DFT results

1. InPt₂ScSr [I4̄m2, tetragonal], neutral vacant Sc site (VSc), 25 atoms per supercell, pure elements as reference: hybrid DFT (HSE06) (remark: doubtful: it includes the strain energy of another functional's geometry) E_form 2.09 eV
2. Ni₃Sc₃Mg₂ [P6₃/mcm, hexagonal], neutral Sc-on-Mg antisite defect (ScMg), 32 atoms per supercell, pure elements as reference: DFT (LDA) (remark: doubtful: it includes the strain energy of another functional's geometry) E_form -0.28 eV
3. Al2SnTe [I-42d], neutral Al-on-Te antisite, 32-atom cell, from the pure elements: PBEsol+D3(BJ) (remark: doubtful: it includes the strain energy of another functional's geometry) E_form 3.02 eV
4. Al₄Ga₃As₆Sb [Imm2, orthorhombic], neutral vacant Ga site (VGa) (site 2 of 3), 28 atoms per supercell, pure elements as reference: N12 (remark: doubtful) E_form 3.35 eV
5. La2Pt3Zn4In [P-4m2], neutral In-on-Zn antisite (site 2 of 3), 30-atom cell, from the pure elements: DFT (PBEsol) E_form 0.13 eV
6. BiCuBa₂O₆ [I4/mmm, tetragonal], neutral vacant Cu site (VCu), 40 atoms per supercell, pure elements as reference: DFT (PBEsol) (remark: doubtful) E_form 4.18 eV
7. Cu₂Pt₂La₃Ge₄ [Immm, orthorhombic], neutral La self-interstitial (Laᵢ), 33 atoms per supercell, pure elements as reference: DFT (r2SCAN) E_form 2.66 eV
8. cubic Laves phase Ir₂Pu, neutral Ir-on-Pu antisite defect (IrPu), 24-site supercell, μ_Pu at the Pu-rich limit: DFT (PBEsol) (remark: doubtful) E_form 4.28 eV